DFT results

Within r²SCAN + Boltzmann transport with a constant relaxation time, TiFe (Pm3̄m, #221) (structure optimized with r2SCAN) (remark: this method missed its lab check on Hall coefficients for a constant mean free path) is found to have an initial slope dρ_H/dB of the ordinary Hall resistivity at 295 K (negative if electron-like) of 7.27 ×10⁻¹⁰ m³/C. The reaction [CH3S]* + Mo(CO)6 → [CH3S]Mo(CO)5* + CO at a full inhibitor layer of methanethiol (bound by MeSH → CH3S* + ½ H2; 7.8 per nm²), less one molecule per cell, on bare Mo(110) (1.54 nm² cell, gas at 10 Pa) was studied in transition-state theory on optB88-vdW//r²SCAN+rVV10 (remark: not checked against measurements; an upper limit; assumes that the by-product leaves freely; from a constrained structure, not a true saddle; the final products' energy is unknown; the top may be a constrained point on the way into the layer; with estimated vibrations), where its lg(r_net / s⁻¹) per site, competing pathways excluded, T = 150 °C equals -8.8, its lg(r_net / s⁻¹) per site, competing pathways excluded, T = 250 °C equals -7.9 and its lg(r_net / s⁻¹) per site, competing pathways excluded, T = 350 °C equals -7.1. A C atom (bonded to 3 H and Si; one of 2 alike) of intact adsorbed SiMe2(NMe2)2 on clean (111) surface of copper (surface coverage 1.14 nm⁻²) was studied in RPBE ΔSCF on r²SCAN+rVV10 geometries (remark: not checked against measurements; the hole is probably overscreened in this small cell), where its binding-energy shift ΔE_B of the C 1s level from that of C bound to 3 H and Si in gaseous (CH3)2Si[N(CH3)2]2 after addition of the adsorbate-free surface's work function φ equals -0.20 eV. the reaction ring-C6* → chain-C6* on Al-terminated γ-TiAl(110) (chain-C6: a chain of bare carbon atoms, ring-C6: a ring of bare carbon atoms) was studied in harmonic transition-state theory on RPBE//rev-vdW-DF2 (remark: the surface itself rearranges), where its log10(k_f/s⁻¹) at 200 °C equals 8.6, its log10(k_f/s⁻¹) at 300 °C equals 9.5, its log10(k_f/s⁻¹) at 400 °C equals 10.1 and its log10 of the reverse rate constant in s⁻¹ at 300 °C equals -6.9. Hf(MeCp)2Me(OMe) adsorbed on amorphous Si3N4 with 4.3 NH2 and 4.3 NH per nm² (coverage 0.43 per nm², intact) was studied in r²SCAN+rVV10 (remark: not checked against measurements; one small patch, and a learned potential made the glass; the surface is metastable, as it has a lower form), where its E_slab+ads − E_slab − E_ads,free equals -1.00 eV. Nb in place of Ga at the 180° domain wall on (21-30) in wurtzite GaN (an IDB* with a kink every 2½ cells, whose step moves those kinks, charge +2, one defect per 87 Å² of wall) was studied in PBEsol on r²SCAN+rVV10 geometries (remark: not checked against measurements), where its pristine-wall migration barrier for the same area of wall equals 1.095 eV. gaseous GaH(PH3) (name: hydrido(phosphine)gallium) was studied in ωB97M-V//ωB97X-D3(BJ), where its energy of the optimised cation relative to the vertically ionised molecule equals -0.49 eV and its energy of the relaxed anion relative to the anion at the neutral geometry equals -0.04 eV. A Zn atom (bonded to 5 O; 3.39 Å from the defect) at interstitial H (charge -1; as H on metal; nearest metals In at 1.8 Å, In at 2.8 Å, Ga at 3.0 Å, Zn at 3.2 Å and In at 3.3 Å) in low-density a-InGaZnO₄ (ρ = 5.24 g/cm³) was studied in r²SCAN (remark: not checked against measurements; a learned potential made the glass; usually not the lowest form at this charge; includes a lasting rearrangement of the glass; without the cell's charged background, about 0.2 eV higher per unit of positive charge; with the core hole its sign may differ), where its initial-state chemical shift of the Zn 1s binding energy from its mean in the defect-free film equals -0.43 eV and its Zn 1s BE shift (initial state only, same atom, defective minus pristine) equals -0.10 eV. a rutile cell of 8 TiO₂ formula units in which tin replaces 1 of the titanium atoms ((110) film coherently strained to MoO₂, space group Cm, axes of the ideal rutile cell with a ≤ b) was studied in LDA (remark: the same calculation in r2SCAN+rVV10 missed its lab check; the cell is polar, so this may be a frozen ferroelectric's response; r2SCAN+rVV10 missed a lab check of how strain shifts anatase's soft mode; undoped rutile TiO2 comes out much too soft), where its soft-mode frequency along the a axis equals 80 cm-1, its soft-mode frequency along the b axis equals 80 cm-1, its soft-mode frequency ω_s in the c direction equals 138 cm-1, its soft-mode fraction of the ionic dielectric constant along a equals 0.11, its Δε_soft/ε_ion along b equals 0.11 and its soft-mode fraction of the ionic dielectric constant along c equals 0.26. Within transition-state theory on ωB97M-V//r²SCAN+rVV10, the reaction O-H* + O-HfCl3* → (O)2HfCl2* + HCl (later ligand exchange; following O-H* + HfCl4 → O-HfCl3* + HCl; the grafted Hf is bonded to one O and one OH of the surface) on Si(100)-(2×1):OH,H with one OH and one H per dimer and the OH groups aligned along one side of the row (periodic surface cell, 1.18 nm²) (remark: r2SCAN+rVV10 missed its lab check on barriers; the products lie above the transition state) is found to have a log10 k (k in s⁻¹) at 100 °C of 3.4, a log10 k (k in s⁻¹) at 200 °C of 5.2, a log10 k (k in s⁻¹) at 300 °C of 6.5 and a log10 k (k in s⁻¹) at 400 °C of 7.3. Within PBEsol ΔSCF on r²SCAN+rVV10 geometries, a surface O atom (bonded to Zn, and to Mo of the adsorbate; 0.6 Å above the adsorbate-free surface's top heavy atom) beside the adsorbed product of the step O-H* + MoO2Cl2 → O-MoO2Cl* + HCl on hydroxylated (0001) slab of wurtzite ZnO (bridging OH: 5.6 nm⁻²) (surface coverage 0.92 nm⁻²) (remark: its lab check passed, but had no case like this; the slab has an unscreened polarization field; the slab's own field lowers the top's lines by roughly 0.2 eV against the substrate's; the product may have lower forms) is found to have a BE(O 1s) relative to E_vac of the surface prior to adsorption (single-line experimental calibration) of 533.74 eV and an O 1s chemical shift referenced to the substrate's own O 1s line of 0.22 eV. Within one-shot HSE06 on r²SCAN+rVV10 orbitals and geometries, a free-standing (-111) film of 5 cation layers cut from monoclinic (P21/c) Hf0.5Zr0.5O2 (Hf and Zr in alternate planes, with 2 H2O taken up on each face per 44 Å² cell) (remark: not checked against measurements; sensitive to the arrangement of H; the k-mesh can miss a band edge) is found to have an ionisation energy on the higher-vacuum-level side of 7.32 eV, an IP (surface with the lower vacuum level) of 7.27 eV, an electron affinity of the surface with the higher vacuum level of 1.80 eV, an electron affinity (E_vac − E_C), lower-E_vac surface of 1.74 eV and a theoretical energy gap (counting any surface states) of 5.53 eV. solid Cu(C5H2F7N2)2 (C5H2F7N2 has SMILES N=C(C(F)=C([NH-])C(F)(F)F)C(F)(F)F) (molecular solid, P21/c, 2 f.u. per primitive cell) was studied in rev-vdW-DF2, where its mass density equals 2.275 g/cm3, its unique-axis cell parameter equals 9.703 Å and its lowest optical phonon frequency at Γ equals 35 cm-1. Within ωB97M-V//ωB97X-D3(BJ), the gas-phase dissociative ionization e⁻ + Ru(CO)(CNMe) → Ru(CO)⁺ + CNMe + 2 e⁻ (CNMe: methyl isocyanide) (remark: not checked against measurements; unsure, as CCSD(T) disagrees; a ground state's spin is unsure) is found to have an E_th (thermochemical, 0 K) of 8.90 eV. Within LC-ωPBE-D3(BJ)/SMD//B3LYP-D4, the aqueous cleavage of the Si-C bond of Si(NH2)3-CH2SiH3 (a cluster model of SiCN) by acid hydrolysis with H3O⁺ (3 further explicit waters, etchant at 1 mol/L, associative path) (remark: this method missed its lab check) is found to have a ΔG of the product complex vs. separated reactants (25 °C) of -165.6 kJ mol⁻¹. Within harmonic transition-state theory on RPBE//rev-vdW-DF2, the surface dissociation step N₂H₄* + * → NH₂NH* + H* on N/Ti-terminated TiN(100) is found to have a log10(k_f/s⁻¹) at 200 °C of 5.8, a log10(k_f/s⁻¹) at 300 °C of 7.0, a log10(k_f/s⁻¹) at 400 °C of 7.8, a log10 k_b (s⁻¹ per site, unit coverages) at 300 °C of 7.7 and a log10 of the reaction probability per incident gas molecule at 300 °C of -8.3.